Calculated properties

Task: estimate the DFT (r2SCAN) result for YPd3Al2 (P6/mmm).
Answer: L* (CIELAB colour) 80, a* value -3, b* value 16 and CIE 1976 a,b chroma 16

Task: estimate the r²SCAN+U+rVV10 result for Cr₃H₉S₂O₁₅ (P1).
Answer: conduction-band effective mass 8.10 m_e

Q: What does DFT (r2SCAN) give for Ti₆RhS₁₂ (C2/m)?
A: The avg. Im ε_inter for λ from 800 to 2500 nm is 15.

Task: estimate the hybrid DFT (HSE06) result for CuSH (P2₁).
Answer: calculated band-gap energy 2.76 eV